HSE06 on r2SCAN geometries predicts that an O atom (bonded to 1 In and 2 Ga; 3.01 Å from the defect) at an O vacancy holding two H (charge +2; as one H on metal and a hydroxyl; the missing O was bonded to 1 In, 1 Ga and 1 Zn; nearest metals Ga at 1.8 Å, In at 2.1 Å, Zn at 2.6 Å, Ga at 3.1 Å and Zn at 3.8 Å) in low-density a-InGaZnO$_4$ (ρ = 4.75 g/cm³) (remark: such values missed their lab check; a learned potential made the glass) has a ¹⁷O NMR quadrupolar coupling parameter C_Q of 5.20 MHz. LAK on r2SCAN geometries predicts that an O atom (bonded to 1 Ga and 2 Zn; 3.54 Å from the defect) at an O vacancy holding two H (charge 0; as two H on metals; the missing O was bonded to 4 Zn; nearest metals Zn at 1.7 Å, Zn at 1.8 Å, Zn at 2.8 Å, Zn at 2.9 Å and Zn at 3.7 Å) in amorphous oxide of Ga and Zn in the atomic ratio 1:5 (remark: such values missed their lab check; a learned potential made the glass; the sign means little, as η is near 1) has a ¹⁷O NMR quadrupolar coupling parameter C_Q of -4.84 MHz. LAK on r2SCAN geometries gives an O atom (bonded to 3 Ga and 1 Zn; to 3 Ga without the defect; 2.45 Å from the defect) at interstitial H (charge -1; as H on metal; nearest metals Ga at 1.7 Å, Ga at 1.8 Å, Ga at 3.2 Å, Ga at 3.3 Å and Ga at 3.6 Å) in amorphous oxide of Ga and Zn in the atomic ratio 2:1 (remark: such values missed their lab check; a learned potential made the glass; usually not the lowest form at this charge; includes a lasting rearrangement of the glass) a ¹⁷O NMR quadrupolar coupling parameter C_Q of -2.36 MHz. LAK on r2SCAN geometries predicts that an O atom (neighbours Ga at 1.85 Å (which has 3 O), Ga at 1.90 Å (4 O), In at 2.14 Å (5 O); 2.93 Å from the defect) at an O vacancy holding one H (charge -1; as H on metal; the missing O was bonded to 1 Ga and 3 Zn; nearest metals Ga at 1.7 Å, Zn at 2.0 Å, Zn at 2.5 Å, Zn at 2.6 Å and Zn at 3.3 Å) in amorphous indium gallium zinc oxide with an atomic ratio of In:Ga:Zn = 1:1:4 (remark: such values missed their lab check; a learned potential made the glass; it may ionize in a larger cell; metals trap two of the electrons, and in HSE06 such forms are almost never as stable as charge +1; includes a lasting rearrangement of the glass) has a ¹⁷O NMR quadrupolar coupling parameter C_Q of 4.73 MHz and a quadrupolar asymmetry of 0.36. LAK on r2SCAN geometries predicts that an O atom (bonded to 1 In and 3 Zn; 2.58 Å from the defect) at interstitial H (charge -1; as H on metal; nearest metals Zn at 1.5 Å, Zn at 1.9 Å, Zn at 2.3 Å, In at 2.7 Å and Zn at 3.3 Å) in amorphous indium gallium zinc oxide with an atomic ratio of In:Ga:Zn = 2:1:2 (remark: such values missed their lab check; a learned potential made the glass; usually not the lowest form at this charge; includes a lasting rearrangement of the glass) has a ¹⁷O NMR quadrupolar coupling parameter C_Q of -2.78 MHz. r2SCAN predicts that an O atom (bonded to 2 Ga and 1 Zn; 3.42 Å from the defect) at interstitial H (charge -1; as H on metal; nearest metals Ga at 1.6 Å, Zn at 1.9 Å, Ga at 2.5 Å, Zn at 3.2 Å and Zn at 3.5 Å) in amorphous In-Ga-Zn oxide (In:Ga:Zn = 1:3:6) (remark: such values missed their lab check; a learned potential made the glass; usually not the lowest form at this charge) has a ¹⁷O NMR quadrupolar coupling parameter C_Q of 5.16 MHz and a quadrupolar asymmetry of 0.81. r2SCAN gives an O atom (bonded to 2 Ga and 1 Zn; 2.66 Å from the defect) at an O vacancy holding one H (charge +1; as H on metal; the missing O was bonded to 2 In, 1 Ga and 1 Zn; nearest metals In at 2.1 Å, In at 2.2 Å, Ga at 2.2 Å, Zn at 2.6 Å and Zn at 3.6 Å) in amorphous In-Ga-Zn oxide (In:Ga:Zn = 1:3:2) (remark: such values missed their lab check; a learned potential made the glass) a ¹⁷O NMR quadrupolar coupling parameter C_Q of -2.98 MHz and a quadrupolar asymmetry of 0.57. HSE06 on r2SCAN geometries gives an O atom (bonded to 2 In and 2 Ga; 2.77 Å from the defect) at an O vacancy holding one H (charge -1; as H on metal; the missing O was bonded to 3 In and 1 Zn; nearest metals Ga at 1.7 Å, In at 1.7 Å, In at 2.5 Å, In at 2.9 Å and Zn at 3.2 Å) in amorphous indium gallium zinc oxide with an atomic ratio of In:Ga:Zn = 4:1:1 (remark: such values missed their lab check; a learned potential made the glass; metals trap two of the electrons, and in HSE06 such forms are almost never as stable as charge +1) a ¹⁷O NMR quadrupolar coupling parameter C_Q of 2.95 MHz. LAK on r2SCAN geometries predicts that an O atom (bonded to 1 In and 2 Ga; 3.51 Å from the defect) at an O vacancy holding one H (charge -1; as H on metal; the missing O was bonded to 1 In and 2 Ga; nearest metals In at 1.5 Å, Ga at 1.7 Å, Ga at 2.7 Å, Ga at 3.5 Å and In at 3.7 Å) in amorphous In-Ga oxide (In:Ga = 1:1) (remark: such values missed their lab check; a learned potential made the glass; metals trap two of the electrons, and in HSE06 such forms are almost never as stable as charge +1) has a ¹⁷O NMR quadrupolar coupling parameter C_Q of 4.17 MHz. HSE06 on r2SCAN geometries gives an O atom (bonded to 1 Ga and 2 Zn; 3.54 Å from the defect) at an O vacancy (charge +2; the missing O was bonded to 1 Ga and 3 Zn; nearest metals Ga at 2.1 Å, Zn at 2.2 Å, Zn at 2.2 Å, Zn at 2.2 Å and Ga at 3.0 Å) in amorphous oxide of Ga and Zn in the atomic ratio 1:1 (remark: such values missed their lab check; a learned potential made the glass; includes a lasting rearrangement of the glass) a ¹⁷O NMR quadrupolar coupling parameter C_Q of 5.48 MHz. HSE06 on r2SCAN geometries predicts that an O atom (bonded to 3 Ga; 2.97 Å from the defect) at an O vacancy holding one H (charge -1; as H on metal; the missing O was bonded to 3 Ga; nearest metals Ga at 1.5 Å, Ga at 1.7 Å, Ga at 2.2 Å, Ga at 2.9 Å and Ga at 3.4 Å) in amorphous Ga2O3 (remark: such values missed their lab check; a learned potential made the glass; metals trap two of the electrons, and in HSE06 such forms are almost never as stable as charge +1; includes a lasting rearrangement of the glass) has a ¹⁷O NMR quadrupolar coupling parameter C_Q of 4.97 MHz. r2SCAN predicts that an O atom (bonded to 3 In; 3.19 Å from the defect) at interstitial H (charge -1; as a hydroxyl; nearest metals In at 2.6 Å, In at 2.7 Å, In at 2.8 Å, In at 2.8 Å and Zn at 3.1 Å) in amorphous In-Ga-Zn oxide (In:Ga:Zn = 4:2:3) (remark: such values missed their lab check; a learned potential made the glass; it may ionize in a larger cell; metals trap two of the electrons, and in HSE06 such forms are almost never as stable as charge +1; includes a lasting rearrangement of the glass; the sign means little, as η is near 1) has a ¹⁷O NMR quadrupolar coupling parameter C_Q of 3.89 MHz and a quadrupolar asymmetry of 0.94. LAK on r2SCAN geometries gives an O atom (bonded to 1 In and 3 Zn; to 1 In and 4 Zn without the defect; 1.92 Å from the defect) at an O vacancy (charge +2; the missing O was bonded to 4 Zn; nearest metals Zn at 1.9 Å, Zn at 2.0 Å, Zn at 2.1 Å, Zn at 2.5 Å and Zn at 2.9 Å) in amorphous oxide of In and Zn in the atomic ratio 1:5 (remark: such values missed their lab check; a learned potential made the glass; the sign means little, as η is near 1) a ¹⁷O NMR quadrupolar coupling parameter C_Q of 1.65 MHz. LAK on r2SCAN geometries predicts that an O atom (bonded to 3 In and 1 Ga; 3.61 Å from the defect) at an O vacancy holding one H (charge -1; as H on metal; the missing O was bonded to 3 In; nearest metals In at 1.8 Å, In at 1.9 Å, In at 2.1 Å, Ga at 3.5 Å and In at 3.7 Å) in amorphous indium gallium zinc oxide with an atomic ratio of In:Ga:Zn = 3:1:1 (remark: such values missed their lab check; a learned potential made the glass; it may ionize in a larger cell; metals trap two of the electrons, and in HSE06 such forms are almost never as stable as charge +1) has a ¹⁷O NMR quadrupolar coupling parameter C_Q of 1.87 MHz. HSE06 on r2SCAN geometries predicts that an O atom (bonded to 1 In and 2 Ga; 3.38 Å from the defect) at interstitial H (charge +1; as a hydroxyl; nearest metals In at 2.5 Å, Ga at 2.5 Å, In at 2.6 Å, Ga at 3.0 Å and Ga at 3.0 Å) in amorphous indium gallium zinc oxide with an atomic ratio of In:Ga:Zn = 1:2:1 (remark: such values missed their lab check; a learned potential made the glass; includes a lasting rearrangement of the glass) has a ¹⁷O NMR quadrupolar coupling parameter C_Q of 6.69 MHz. r2SCAN predicts that an O atom (bonded to 3 In and 1 Ga; 2.92 Å from the defect) at an O vacancy holding one H (charge +1; as H on metal; the missing O was bonded to 4 In; nearest metals In at 2.0 Å, In at 2.3 Å, In at 2.6 Å, In at 2.7 Å and Ga at 3.4 Å) in amorphous indium gallium zinc oxide with an atomic ratio of In:Ga:Zn = 10:1:1 (remark: such values missed their lab check; a learned potential made the glass; the sign means little, as η is near 1) has a ¹⁷O NMR quadrupolar coupling parameter C_Q of 0.56 MHz and a quadrupolar asymmetry of 0.98. LAK on r2SCAN geometries predicts that an O atom (bonded to 4 In at 2.11 to 2.28 Å) in amorphous oxide of In and Ga in the atomic ratio 3:1 (melt-quench model no. 4, without defects) (remark: such values missed their lab check; a learned potential made the glass) has a ¹⁷O NMR quadrupolar coupling parameter C_Q of -1.79 MHz. r2SCAN gives an O atom (bonded to 3 In at 2.05 to 2.10 Å) in amorphous oxide of In and Ga in the atomic ratio 2:1 (melt-quench model no. 2, without defects) (remark: such values missed their lab check; a learned potential made the glass) a ¹⁷O NMR quadrupolar coupling parameter C_Q of 5.34 MHz and a quadrupolar asymmetry of 0.48. r2SCAN gives an O atom (bonded to 4 Zn at 1.91 to 2.18 Å) in amorphous oxide of In and Zn in the atomic ratio 1:3 (melt-quench model no. 3, without defects) (remark: such values missed their lab check; a learned potential made the glass) a ¹⁷O NMR quadrupolar coupling parameter C_Q of 2.71 MHz and a quadrupolar asymmetry of 0.57. HSE06 on r2SCAN geometries gives an O atom (bonded to 4 In; to 3 In and 1 Zn without the defect; 2.63 Å from the defect) at interstitial H (charge -1; as H on metal; nearest metals Zn at 1.7 Å, In at 1.9 Å, In at 2.9 Å, Zn at 3.1 Å and In at 3.5 Å) in amorphous indium gallium zinc oxide with an atomic ratio of In:Ga:Zn = 5:1:3 (remark: such values missed their lab check; a learned potential made the glass; usually not the lowest form at this charge; includes a lasting rearrangement of the glass) a ¹⁷O NMR quadrupolar coupling parameter C_Q of 4.38 MHz. LAK on r2SCAN geometries predicts that an O atom (bonded to 1 In and 2 Ga; 2.88 Å from the defect) at interstitial H (charge -1; as H on metal; nearest metals Ga at 1.5 Å, In at 3.0 Å, In at 3.0 Å, Ga at 3.1 Å and Ga at 3.2 Å) in amorphous oxide of In and Ga in the atomic ratio 1:2 (remark: such values missed their lab check; a learned potential made the glass; usually not the lowest form at this charge) has a ¹⁷O NMR quadrupolar coupling parameter C_Q of 4.61 MHz. HSE06 on r2SCAN geometries gives an O atom (bonded to 1 In, 1 Ga and 1 Zn; 2.85 Å from the defect) at an O vacancy holding one H (charge -1; as H on metal; the missing O was bonded to 2 In and 1 Ga; nearest metals Ga at 1.8 Å, In at 2.2 Å, In at 2.4 Å, Ga at 3.4 Å and Zn at 3.5 Å) in amorphous indium gallium zinc oxide with an atomic ratio of In:Ga:Zn = 3:1:2 (remark: such values missed their lab check; a learned potential made the glass; it may ionize in a larger cell; metals trap two of the electrons, and in HSE06 such forms are almost never as stable as charge +1) a ¹⁷O NMR quadrupolar coupling parameter C_Q of 5.43 MHz. LAK on r2SCAN geometries predicts that an O atom (bonded to 1 In, 1 Ga and 1 Zn; 2.23 Å from the defect) at interstitial H (charge +1; as a hydroxyl; nearest metals Ga at 2.4 Å, In at 2.6 Å, In at 2.7 Å, In at 3.0 Å and Ga at 3.3 Å) in amorphous indium gallium zinc oxide with an atomic ratio of In:Ga:Zn = 2:2:1 (remark: such values missed their lab check; a learned potential made the glass; includes a lasting rearrangement of the glass) has a ¹⁷O NMR quadrupolar coupling parameter C_Q of 3.74 MHz. r2SCAN gives an O atom (bonded to 4 In at 2.15 to 2.21 Å) in amorphous In-Zn oxide (In:Zn = 2:1) (defect-free, quenched sample 2) (remark: such values missed their lab check; a learned potential made the glass) a ¹⁷O NMR quadrupolar coupling parameter C_Q of 1.99 MHz and a quadrupolar asymmetry of 0.20. r2SCAN gives an O atom (bonded to 1 In and 2 Ga; 3.59 Å from the defect) at an O vacancy (charge 0; the missing O was bonded to 2 In and 1 Ga; nearest metals In at 1.8 Å, In at 2.3 Å, Ga at 2.6 Å, Ga at 3.0 Å and Ga at 3.3 Å) in amorphous indium gallium zinc oxide with an atomic ratio of In:Ga:Zn = 3:2:1 (remark: such values missed their lab check; a learned potential made the glass; it may ionize in a larger cell) a ¹⁷O NMR quadrupolar coupling parameter C_Q of 6.04 MHz and a quadrupolar asymmetry of 0.19. r2SCAN with semicore states gives an O atom (bonded to 2 In and 1 Ga at 1.84 to 2.12 Å) in amorphous indium gallium zinc oxide with an atomic ratio of In:Ga:Zn = 2:1:1 (melt-quench model no. 3, without defects) (remark: such values missed their lab check; a learned potential made the glass) a ¹⁷O NMR quadrupolar coupling parameter C_Q of 4.78 MHz. r2SCAN gives an O atom (bonded to 1 In and 2 Zn; 3.59 Å from the defect) at interstitial H (charge -1; as H on metal; nearest metals Zn at 1.6 Å, In at 1.9 Å, Zn at 2.7 Å, Zn at 2.8 Å and Zn at 2.8 Å) in amorphous oxide of In and Zn in the atomic ratio 1:2 (remark: such values missed their lab check; a learned potential made the glass; the structure isn't a minimum in HSE06; usually not the lowest form at this charge; the sign means little, as η is near 1) a ¹⁷O NMR quadrupolar coupling parameter C_Q of -1.86 MHz and a quadrupolar asymmetry of 0.96.